According to LDA, In$_3$Bi$_2$SbS$_6$ (space group Cm) (remark: doubtful: the cell and its end members may not have kept one structure) has an alloy formation enthalpy from the R3m parent compounds InBiS$_2$ and InSbS$_2$ of -0.748 meV per atom. At the r²SCAN level, SnSi$_{11}$ (space group P31m) shows a unit-cell parameter a of 6.745 Å and a lattice parameter c of 6.450 Å.